{"compound": "Si(100)-(2×1) with one OH and one H coadsorbed on each dimer in a non-alternating arrangement along the row", "system": "Mo atom (in Cl2MoO2; bonded to 2 O and 2 Cl, and to Si of the surface) of reacted MoO2Cl2 (inserted into a surface Si-Si bond), surface coverage 0.85 nm⁻²", "method": "r2SCAN+rVV10", "remark": "other products may be lower", "minimum bond distance r_min(Mo–O) [angstrom]": 1.66, "d_max(Mo–O) [angstrom]": 1.85, "minimum bond distance r_min(Mo–Cl) [angstrom]": 2.33, "d_max(Mo–Cl) [angstrom]": 2.35, "adsorbate–surface Mo–Si bond length [angstrom]": 2.59, "perpendicular height above the outermost heavy atom of the adsorbate-free substrate [angstrom]": 0.7}
{"compound": "low-density non-crystalline InGaZnO4 (mass density 4.75 g/cm³)", "system": "O atom (neighbours Zn at 1.97 Å (which has 5 O), Zn at 2.02 Å (4 O), In at 2.15 Å (5 O), In at 2.23 Å (6 O)), defect-free, melt-quenched sample 2, broadened by 1 eV, energy scale aligned to the experimental peak of ZnO", "method": "r2SCAN with a full core hole", "remark": "such values missed their lab check; a learned potential made the glass", "O K-edge XANES onset energy at σ = 0.25 Mb [eV]": 531.40, "O K-edge XAS centroid (528–548 eV) [eV]": 538.45, "position of the 1st of 2 absorption peaks at the O K edge [eV]": 533.9, "O K-edge photoabsorption peak location (no. 2 of 2) [eV]": 537.9}
{"compound": "a single Mn adatom on bare β-Mo2N(001)", "method": "rev-vdW-DF2", "closest N separation at the diffusion saddle point (lowest-barrier hop) [angstrom]": 2.40, "Δz from the clean surface's topmost atom, at the saddle point of the hop with the lowest activation energy [angstrom]": 1.74, "net Bader charge at the saddle point of the lowest-energy hopping path [e]": 0.22, "abs(μ_spin) on the adatom (Hirshfeld, easiest-hop saddle) [Bohr magnetons]": 4.18}
{"compound": "low-density SiO2 glass", "system": "one Kr atom, at the migration bottleneck of one glass model, inside a ring with 9 Si and 9 O members, centred 2.76 Å from the nearest atom before gas insertion, tightest contact 2.98 Å from guest Kr to host O", "method": "rev-vdW-DF2 on r2SCAN+rVV10 geometries", "remark": "not checked against measurements; the glass is a bond-switching model", "Ea for permeation (highest transition state on the easiest route through the glass vs. the free gas) [eV]": 0.10, "overall diffusion barrier along the optimal minimum-energy path (MEP) through the glass, referenced to the lowest-energy site [eV]": 0.37}
{"compound": "Rh", "space_group": "Fm-3m", "system": "γ-line for a rigid shift of 1/6[11-2] on the (111) plane, second-layer slip adjacent to an intrinsic SF, as for deformation twinning", "method": "RPBE on r2SCAN geometries", "remark": "not checked against measurements", "γus (normal relaxation only, referenced to perfect crystal) [mJ/m²]": 559, "γ at the end point of the slip curve, zero at the perfect crystal, atoms relaxed only perpendicular to the slip plane [mJ/m²]": 184}
{"compound": "Cu(111) (clean surface)", "system": "reaction CH3S* + H2 → MeSH + H* at a full inhibitor layer of methanethiol (bound by MeSH → CH3S* + ½ H2; 6.1 per nm²), lateral cell area: 1.48 nm²", "method": "rev-vdW-DF2//r2SCAN+rVV10", "remark": "r2SCAN+rVV10 missed its lab check on layers' densities and losses", "reaction energy from the separated reactants to the adsorbed products [eV]": 0.49, "reaction energy from the separated reactants to the separated products [eV]": 1.05, "ΔE_rxn (separated reactants → separated products, surface annealed) [eV]": 0.82, "energy of desorption of the volatile product [eV]": 0.55}
{"compound": "gaseous COS", "system": "name: carbonyl sulfide", "method": "PBE0-D3(BJ)//ωB97X-D3(BJ)", "remark": "not checked against measurements; the ion is at best metastable", "EA_ad [eV]": 0.05, "first VDE of the corresponding monoanion [eV]": 1.56}
{"compound": "a C dangling bond (backed by three Si) with added F near the interface of nitrided SiO2 on the polar faces of 4H-SiC", "system": "1.0 Å into the 4H-SiC from interface 2, the C face, (000-1), of 4H-SiC against nitrided SiO2", "method": "HISS", "remark": "one site in one model; the site was built around H, so may be tight; a lower structure may be missing; not checked against measurements", "energy change on passivation with the atomic chemical potential set by F2 molecules and the Fermi level at the center of the 4H-SiC bandgap (negative if energy is released) [eV]": -2.92, "passivation reaction energy (negative if exothermic) from HF, releasing 1/2 H2 (Fermi level at mid-gap of 4H-SiC) [eV]": 0.12}